Simulation summary

the gas-phase reaction of PtCl2(CO)2 with CH3OH giving the oxidative-addition product PtH(CH3O)Cl2(CO)2 was studied in transition-state theory with Eckart tunneling on r2SCAN-D4//ωB97X-D3(BJ) (remark: the same calculation in ωB97M-V missed its lab check on rates; may be far slower at low pressure), where its log10(k∞/cm³ molecule⁻¹ s⁻¹) at 100 °C equals -47.0, its log10(k∞/cm³ molecule⁻¹ s⁻¹) at 200 °C equals -40.2, its log10(k∞/cm³ molecule⁻¹ s⁻¹) at 300 °C equals -35.7 and its log10(k∞/cm³ molecule⁻¹ s⁻¹) at 400 °C equals -32.4.
Within PBEsol ΔSCF on r2SCAN+rVV10 geometries, a C atom (bonded to H and 2 C, and to Si of the surface; one of 2 alike) of intact adsorbed aniline on bare (100)-oriented silicon surface with asymmetric dimers in a primitive (2×2) pattern (adsorption density 0.85 nm⁻²) (remark: not checked against measurements) is found to have a core-level C 1s binding-energy shift (relative to C bonded to H and 2 C in gaseous aniline, 1.39 and 1.39 Å from its heavy neighbours) of -0.33 eV.